Computed values

Q: What does r²SCAN give for PdPt3Pb4 (space group P21/m)?
A: The shear modulus is 23 GPa and the Young's modulus is 63 GPa.

Task: estimate the r²SCAN result for the vanadium nitride V12N13 (space group No. 187).
Answer: shear modulus 262 GPa and Young's modulus 629 GPa

Q: What does HSE06, as a correction to r2SCAN+rVV10 give for Mg4CsSbTe3 (001) (space group No. 4)?
A: The ionisation energy by HSE06 is 6.84 eV and the electron affinity by HSE06 at the most stable face is 4.26 eV.

Task: estimate the r²SCAN result for Ba6Ga10Al2O25 (space group No. 5).
Answer: magnetic moment 0.00 μB per atom

Task: estimate the r²SCAN result for Co2Ni5Al intermetallic (space group No. 139).
Answer: magnetic moment 0.76 μB per atom

Q: What does HSE06 give for Mn2LuSiN (space group No. 63)?
A: The theoretical band gap is 0.00 eV.

Q: What does r²SCAN give for the palladium antimonide Pd5Sb (space group No. 12)?
A: The formation energy is -0.32 eV per atom.

Task: estimate the r²SCAN result for silver niobium oxide (AgNbO3) (space group No. 12).
Answer: magnetic moment 0.00 μB per atom

Q: What does HSE06 give for HfMgLaSrO5F (space group No. 4)?
A: The formation energy is -3.41 eV per atom.

Task: estimate the HSE06 result for the indium aluminum selenide InAlSe2 (space group No. 15).
Answer: theoretical least direct gap 1.72 eV

Q: What does r²SCAN give for Sr3NaSiS3 (space group No. 2)?
A: The bulk modulus is 38 GPa.

Q: What does r2SCAN+rVV10 give for AlNaSi2N4 (space group No. 7)?
A: The density is 3.23 g/cm³, the energy above competing phases is 102 meV/atom and the cohesive energy is 5.48 eV/atom.